- D022 VAl3 [I4/mmm], Ca substituting for V, 1 in 9: rev-vdW-DF2 (remark: doubtful: it includes the strain energy of another functional's geometry) substitution energy 1.9 eV
- trigonal ordered Cs0.5K0.5S0.5Se0.5 [P3m1]: DD-RSH-CAM computed band gap Eg 3.4 eV
- monoclinic V5TaC6 [C2/m]: DFT (r2SCAN) electronic density of states near the Fermi level (within about 0.4 eV) 0.530 states/eV per atom
- trigonal ordered RbAl0.25In0.75BiH [P3m1]: MACE-MPA-0 (machine-learned potential) bulk modulus B0 20 GPa
- Hf5NbIn2 [I4/mmm], (100) surface, 10.8 Å film: DFT (r2SCAN) work function φ 4.1 eV
- monoclinic ThLi2Cs2Se4 [C2/m], neutral Se monovacancy (V(Se)) (4-fold site), supercell of 27 atoms: DFT (r2SCAN) total spin magnetic moment of the cell 0.000 μ_B, largest on-site spin moment 0.010 μ_B
- orthorhombic Ni4Ti3Ge2Si2 [Immm]: SevenNet-l3i5 (machine-learned potential) E_f -0.7 eV per atom
- monoclinic GeSSe [P2_1/c], two-dimensional (2D) nanosheet, number of layers: 2: HSE06+D3 computed Eg^dir 3.235 eV
- trigonal Cu2Pd7 [P-31m]: SevenNet-l3i5 (machine-learned potential) Hill shear modulus 49.27 GPa, E_Hill 134.3 GPa, C11 251.8 GPa, C12 129.1 GPa, C13 112.8 GPa, C33 256.8 GPa
- Zr5Al3N [P63/mcm], S substituting for N, 1 in 4: DFT (r2SCAN) substitution energy 0.3 eV
- hexagonal Ir3Ru3W2 [P-6m2], Ta at the W position (Ta(W)) (site 1 of 2), 1/6 substitution: r2SCAN+rVV10 electronic density of states near the Fermi level (within about 0.4 eV) 0.592 states/eV per atom
- triclinic AuMgF5 [P-1], neutral Au monovacancy (V(Au)), relative to the pure elements, supercell of 28 atoms: TM (remark: doubtful: it includes the strain energy of another functional's geometry) E_form 5.8 eV
- AlCo2Ti, (100) thin film, about 9 Å thick, orientation given in the ordered crystal's axes, with gallium in place of the outermost aluminum: vdW-DF-C09 (remark: doubtful: the cells may be in different spin or electronic states, so their differences needn't come from the stated change) work function φ 4.0 eV
- Nb4InC2P [P-6m2], Cl substituting for P, 1 in 4: DFT (r2SCAN) cell parameter a 3.251 Å, cell parameter along the c axis 13.00 Å, mean dopant-site bond length (CN = 6) 2.645 Å, relative variation of the volume per atom 0.502 %
- trigonal Ti2C [P-3m1]: DFT (r2SCAN) average volume per atom 13 Å³/atom
- monoclinic NiNbHfSi2 [C2/m]: DFT (PBEsol) electronic density of states near the Fermi level (within about 0.2 eV) 0.518 states/eV per atom, Hill shear modulus 104.5 GPa, E_Hill 265.9 GPa, Poisson's ratio (Hill) 0.272, longitudinal wave velocity of the polycrystalline aggregate 6.165 km s⁻¹, transverse wave speed cT in a polycrystalline solid 3.451 km s⁻¹
- tetragonal CrTi4N4 [I4/m]: hybrid DFT (HSE06) net magnetization 0.1 μ_B/atom
- SrRhAl4Si2 [P4/mmm], Ga substituting for Al, 1 in 16: hybrid DFT (HSE06) substitution energy 0.3 eV
- (10-11)-oriented rhombohedral Rh6Ta7 surface [R-3m], 4.4 Å thick film: DFT (PBEsol) surface formation energy 2.9 J/m^2
- trigonal ThCs2Cl6 [P-3m1], neutral Cl monovacancy (V(Cl)), supercell of 27 atoms: r2SCAN+rVV10 total spin magnetic moment of the cell 1 μ_B, largest on-site spin moment 0.280 μ_B
- trigonal Bi4InSe7 [P-3m1], neutral Bi monovacancy (V(Bi)) (site 1 of 2), supercell of 36 atoms: HSE06+D3(BJ) (remark: doubtful: the average over energy may be far from the value at the Fermi level itself, and can even change the other way) electronic density of states near the Fermi level (within about 0.4 eV) 0.041 states/eV per atom
- Y2Ni4SnGe3 [P-4m2]: DFT (PBEsol) electronic density of states near the Fermi level (within about 0.4 eV) 0.571 states/eV per atom
- In3Bi2SbTe9, neutral Bi-on-In antisite (Bi(In)) (site 2 of 2) in a sheet, supercell of 30 atoms: DFT (r2SCAN) computed widest gap in the density of states around EF 0.676 eV, computed occupied-unoccupied gap 0.676 eV
- cubic AlFe3 [Fm-3m], Pb at the Al position (Pb(Al)), with 25% lead: PBEsol+DMFT max. long-lived d moment (PM state) 2.423 μ_B, maximum equal-time d-shell moment 2.674 μ_B